Computed values

Al3GaAsSb3 (P3m1, No. 156), (11-20) face, 8.5 Å film | DFT-r2SCAN | computed smallest valence-to-conduction band gap at the same k-point: 1.634 eV
LiNbO2 (P63/mmc), Au substituting for Nb, 1 in 8 | DFT-r2SCAN | computed maximum gap around the Fermi energy: 0.384 eV | computed gap between the highest occupied and lowest unoccupied levels: 0.152 eV
Zn2Cd2KAs3 (R-3m, No. 166), (11-20) face, 8.4 Å film | HSE12 | conduction band minimum below the vacuum level: 3.14 eV
RbK5Br6 (Cm, No. 8) | DFT-HSE06 | bulk modulus B0: 14 GPa
AgRuTi4 (P4/mmm, No. 123), (110) face, 4.2 Å film | DFT-PBEsol | average DOS within approximately ±0.2 eV of the Fermi level: 1.498 states/eV per atom
ZnMnLa2N (P4/mmm, No. 123) | DFT (LDA) | average DOS within approximately ±0.4 eV of the Fermi level: 0.707 states/eV per atom | maximum spin magnetic moment on a single atom: 3.235 μ_B
RuMoNb2 (P4/mmm, No. 123), neutral molybdenum on the ruthenium site, 32-atom cell | vdW-DF3-opt1 | average DOS within approximately ±0.4 eV of the Fermi level: 0.551 states/eV per atom
anatase (TiO2), (110) face, 4.0 Å film | DFT-r2SCAN | ionization potential: 6.29 eV [experimental value: TiO2 (anatase, I41/amd): ionisation energy 7.3 eV (valence band maximum relative to vacuum)]